DFT results

amorphous ternary oxide containing gallium and zinc in a mole ratio of 5 to 1, Ga atom (bonded to 5 O; 2.85 Å from the defect) at interstitial H (charge +1; as a hydroxyl; nearest metals Ga at 2.4 Å, Ga at 2.5 Å, Ga at 2.9 Å, Ga at 3.1 Å and Zn at 3.3 Å) by r2SCAN (remark: such values missed their lab check; a learned potential made the glass) => NQCC C_Q for Ga-71 23.0 MHz, electric field gradient asymmetry parameter 0.85
amorphous ternary oxide containing gallium and zinc in a mole ratio of 1 to 1, Ga atom (bonded to 4 O at 1.80 to 1.91 Å), pristine structure from quench run 3 by LAK on r²SCAN geometries (remark: such values missed their lab check; a learned potential made the glass; the sign means little, as η is near 1) => NQCC C_Q for Ga-71 14.8 MHz
amorphous ternary oxide containing indium and gallium in a mole ratio of 1 to 5, Ga atom (bonded to 4 O at 1.81 to 1.89 Å), pristine structure from quench run 7 by r²SCAN with semicore states (remark: such values missed their lab check; a learned potential made the glass) => NQCC C_Q for Ga-71 36.5 MHz
amorphous ternary oxide containing indium and gallium in a mole ratio of 1 to 2, Ga atom (bonded to 5 O at 1.87 to 2.22 Å), pristine structure from quench run 3 by LAK on r²SCAN geometries (remark: such values missed their lab check; a learned potential made the glass) => NQCC C_Q for Ga-71 -18.2 MHz
amorphous ternary oxide containing gallium and zinc in a mole ratio of 2 to 1, Ga atom (bonded to 4 O and 1 H; to 5 O without the defect; 1.90 Å from the defect) at an O vacancy holding one H (charge -1; as H on metal; the missing O was bonded to 2 Ga and 2 Zn; nearest metals Ga at 1.6 Å, Ga at 2.1 Å, Zn at 2.4 Å, Zn at 3.3 Å and Zn at 3.4 Å) by r2SCAN (remark: such values missed their lab check; a learned potential made the glass; metals trap two of the electrons; includes a lasting rearrangement of the glass) => NQCC C_Q for Ga-71 -22.9 MHz, electric field gradient asymmetry parameter 0.87
a-InGaZnO (In:Ga:Zn = 1:4:1), Ga atom (bonded to 4 O at 1.84 to 1.89 Å) (the lower in coupling of 2 such), pristine structure from quench run 3 by LAK on r²SCAN geometries (remark: such values missed their lab check; a learned potential made the glass) => NQCC C_Q for Ga-71 10.1 MHz
Ga2O3 (amorphous), Ga atom (bonded to 5 O; 2.93 Å from the defect) at interstitial H (charge -1; as H on metal; nearest metals Ga at 1.6 Å, Ga at 1.8 Å, Ga at 2.8 Å, Ga at 2.9 Å and Ga at 3.0 Å) by r2SCAN (remark: such values missed their lab check; a learned potential made the glass; usually not the lowest form at this charge) => NQCC C_Q for Ga-71 28.3 MHz, electric field gradient asymmetry parameter 0.29
a-InGaZnO (In:Ga:Zn = 2:3:1), Ga atom (bonded to 4 O at 1.84 to 1.87 Å), pristine structure from quench run 3 by r²SCAN with semicore states (remark: such values missed their lab check; a learned potential made the glass) => NQCC C_Q for Ga-71 -15.0 MHz
amorphous ternary oxide containing indium and gallium in a mole ratio of 1 to 1, Ga atom (bonded to 4 O; 3.92 Å from the defect) at interstitial H (charge -1; as H on metal; nearest metals Ga at 1.5 Å, In at 2.0 Å, In at 2.8 Å, Ga at 3.1 Å and In at 3.5 Å) by HSE06 on r²SCAN geometries (remark: such values missed their lab check; a learned potential made the glass; usually not the lowest form at this charge) => NQCC C_Q for Ga-71 17.0 MHz
low-density a-InGaZnO4 (ρ = 5.53 g/cm³), Ga atom (with a share of the trapped electrons; neighbours O at 1.87, 1.90 and 1.93 Å; nearest metal In at 2.72 Å; 1.76 Å from the defect) at an O vacancy (charge 0; the missing O was bonded to 2 In and 2 Ga; nearest metals Ga at 1.8 Å, In at 1.9 Å, Ga at 2.4 Å, In at 2.6 Å and Ga at 3.4 Å) by r2SCAN (remark: such values missed their lab check; a learned potential made the glass) => NQCC C_Q for Ga-71 -12.2 MHz, electric field gradient asymmetry parameter 0.72
a-InGaZnO (In:Ga:Zn = 1:2:1), Ga atom (bonded to 4 O at 1.82 to 1.85 Å) (the higher in coupling of 2 such), pristine structure from quench run 6 by LAK on r²SCAN geometries (remark: such values missed their lab check; a learned potential made the glass) => NQCC C_Q for Ga-71 18.4 MHz
amorphous ternary oxide containing gallium and zinc in a mole ratio of 1 to 5, Ga atom (bonded to 4 O; 3.60 Å from the defect) at an O vacancy (charge 0; the missing O was bonded to 2 Ga and 1 Zn; nearest metals Ga at 1.5 Å, Ga at 1.5 Å, Zn at 2.1 Å, Zn at 3.0 Å and Zn at 3.4 Å) by r2SCAN (remark: such values missed their lab check; a learned potential made the glass) => NQCC C_Q for Ga-71 14.3 MHz, electric field gradient asymmetry parameter 0.40